Calculated properties

Q: What does DFT-HSE06 give for Rb2MgCdF6 (space group Fm-3m)?
A: The lattice parameter a is 8.503 angstrom, the ρ is 4.555 g/cm3, the nearest-neighbor distance averaged over all atoms is 2.234 angstrom and the separation of the closest pair of atoms is 2.012 angstrom.

Task: estimate the r²SCAN+D3(BJ)-ATM result for a neutral S-on-In antisite (next to 1 Ga and 3 Se) in a sheet of In3GaSe3S (32-atom cell) (remark: doubtful).
Answer: computed widest band gap in the vicinity of the Fermi level 0.993 eV